Calculated properties

We ran optB88-vdW//rev-vdW-DF2 on the reaction Ir(hfac)(CO)2* → Ir(hfac)(CO)* + CO* on Ir(111) precovered with 5.6 NH per nm² (1.61 nm² cell, hfac: hexafluoroacetylacetonate) (remark: the same calculation in rev-vdW-DF2 missed its lab check on clean surfaces' barriers; the layer rearranges into a lower form than its reference; the layer has a lower arrangement that the search missed; the barrier may be too high, as the path starts above the reactants' lowest state; counts from the reactant's rearranged layer; the top may be too high, as its layer is in a higher form than the reactant's; the search may have missed a lower arrangement of the layer) and found that its activation barrier relative to the adsorbed reactant is 0.80 eV.
When the reaction Hf(HCl)CpNCl* → HfCpNCl* + HCl* on Hf/N-terminated HfN(100) is calculated with RPBE//rev-vdW-DF2 (remark: an earlier saddle may be higher; a reactant or product has no intact minimum; the top lies below the separated reactants or products), the activation barrier relative to the adsorbed reactant is -0.16 eV.
We ran r2SCAN+rVV10//rev-vdW-DF2 on the formation of 2 NH$_{2}$* from N$_{2}$H$_{4}$* on Rh(211) at a precoverage of 2.8 CH$_{2}$CHCH$_{2}$ nm⁻² (1.07 nm² cell) (remark: the same calculation in rev-vdW-DF2 missed its lab check on clean surfaces' barriers; the slab's lower magnetic state isn't used) and found that its activation barrier relative to the adsorbed reactant is 0.60 eV, its reverse activation barrier from the separately adsorbed products is 2.35 eV and its ΔΔE_TS (covered − clean, each vs. gas phase) is 0.60 eV.
We ran RPBE//rev-vdW-DF2 on the reaction NiCp(NO)* → Ni(Cp)* + NO* on Al/Ni-terminated NiAl(110) precovered with 6.4 CH3 per nm² (0.94 nm² cell) (remark: the saddle has no imaginary mode on a rigid slab; the reactant is unbound in this method, so this means little) and found that its activation barrier relative to the adsorbed reactant is 0.86 eV.
When the reaction SiH3N(CH3)2* → N(CH3)2* + SiH3* on Si-terminated CoSi2(111) precovered with 3.4 acac per nm² (1.49 nm² cell, acac: acetylacetonate) is calculated with optB88-vdW//rev-vdW-DF2 (remark: the same calculation in rev-vdW-DF2 missed its lab check on clean surfaces' barriers; the surface itself rearranges; the layer rearranges into a lower form than its reference; an adsorbed state may be short-lived; it may split as it lands; the layer has a lower arrangement that the search missed; counts from the reactant's rearranged layer; the top may be too high, as its layer is in a higher form than the reactant's), the activation barrier relative to the adsorbed reactant is 1.69 eV.
When CH$_{3}$CH(CH$_{3}$)OH(ads) → CH$_{3}$CH(CH$_{2}$)OH(ads) + H(ads) on Mo(110) at a CH$_{2}$CHCH$_{2}$ precoverage of 2.7 nm⁻² (1.12 nm² cell) is calculated with rev-vdW-DF2 (remark: this method missed its lab check on clean surfaces' barriers), the activation barrier relative to the adsorbed reactant is 1.01 eV and the ΔΔE_TS (covered − clean, each vs. gas phase) is 0.63 eV.
We ran r2SCAN+rVV10//rev-vdW-DF2 on the reaction AlH(N(CH3)2)2* → Al(N(CH3)2)2* + H* on Al-terminated D023-ZrAl3(110) (remark: the same calculation in rev-vdW-DF2 missed its lab check) and found that its activation barrier relative to the adsorbed reactant is 0.44 eV and its apparent activation energy relative to the gas-phase reactant is -2.86 eV.
When the cleavage of one I atom from adsorbed SiI$_{2}$CH$_{3}$ to form SiICH$_{3}$* and I* on the Sc/Si termination of ScSi(010) (axes chosen so that c < a < b) is calculated with optB88-vdW//rev-vdW-DF2 (remark: the same calculation in rev-vdW-DF2 missed its lab check; further bonds break past the saddle; the top lies below the separated reactants or products), the activation barrier relative to the adsorbed reactant is 0.05 eV.
We ran r2SCAN+rVV10//rev-vdW-DF2 on Al(CH$_{3}$)$_{2}$Cl* → Al(CH$_{3}$)$_{2}$* + Cl* on I-precovered Al/Sc-terminated Al$_{3}$Sc(111) (5.2 I/nm²) (1.16 nm² cell) (remark: the same calculation in rev-vdW-DF2 missed its lab check on clean surfaces' barriers; the layer rearranges into a higher form than its reference, and a lower one may exist; the saddle has no imaginary mode on a rigid slab) and found that its activation barrier relative to the adsorbed reactant is 0.47 eV.
We ran RPBE//rev-vdW-DF2 on the reaction Ru(acac)3* → Ru(CH3C(O)CHC(CH2)O)(acac)2* + H* on Ru(10-15) precovered with 8.9 H per nm² (1.69 nm² cell, acac: acetylacetonate) (remark: the reactant is unbound in this method, so this means little) and found that its activation barrier relative to the adsorbed reactant is 0.12 eV.
We ran optB88-vdW//rev-vdW-DF2 on decomposition of surface-bound Al(CH$_{3}$) to surface-bound Al and CH$_{3}$ on Al-terminated Ni$_{2}$Al$_{3}$(10$\bar{1}$1) (remark: the same calculation in rev-vdW-DF2 missed its lab check; the barrier may be too low, as DFT didn't follow the whole path) and found that its activation barrier relative to the adsorbed reactant is 0.76 eV.
We ran rev-vdW-DF2 on the reaction Ti(C6H6)* → Ti(cyclo[CCHCHCHCHCH])* + H* on Si/Ti-terminated C54-TiSi2(131) (axes a < b < c) (remark: this method missed its lab check) and found that its activation barrier relative to the adsorbed reactant is 0.98 eV.
When the *SiH$_{3}$N(C(CH$_{3}$)(NCH(CH$_{3}$)$_{2}$))(CH(CH$_{3}$)$_{2}$) → *iPr-amd + *SiH$_{3}$ step on cobalt (0001) (iPr-amd: N,N'-diisopropylacetamidinate) is calculated with r2SCAN+rVV10//rev-vdW-DF2 (remark: the same calculation in rev-vdW-DF2 missed its lab check; a lower, chelated state may have been missed; the path may rise further; it probably has a faster way to split; only an estimate, as no saddle converged; further bonds break past the saddle), the activation barrier relative to the adsorbed reactant is 0.24 eV.
We ran rev-vdW-DF2 on the dissociation of SiHF* into SiF* and H* on the Si-terminated HfSi(210) surface (lattice parameters b < c < a) (remark: this method missed its lab check) and found that its activation barrier relative to the adsorbed reactant is 0.54 eV.
We ran RPBE//rev-vdW-DF2 on the reaction SiH4* → SiH3* + H* on Si-terminated MnP-type RhSi(011) (axes b < a < c) precovered with 4.4 CH2CHCH2 per nm² (1.58 nm² cell) (remark: the saddle has no imaginary mode on a rigid slab; the saddle is mainly another motion than the bond's breaking) and found that its activation barrier relative to the adsorbed reactant is 1.49 eV, its reverse activation barrier from the separately adsorbed products is 1.49 eV and its apparent activation energy relative to the gas-phase reactant is 1.57 eV.
When H transfer to the surface (SiH$_{2}$I$_{2}$* → SiHI$_{2}$* + H*) on the Si-terminated (112) slab of tetragonal MoSi$_{2}$ with a preadsorbed I layer of 5.6 atoms nm⁻² (1.24 nm² cell) is calculated with rev-vdW-DF2 (remark: this method missed its lab check on clean surfaces' barriers; the surface itself rearranges; the barrier may be far too high, as the path may not begin at the reactant's lowest pose; the layer rearranges into a higher form than its reference, and a lower one may exist; the search may have missed a lower arrangement of the layer), the activation barrier relative to the adsorbed reactant is 1.46 eV.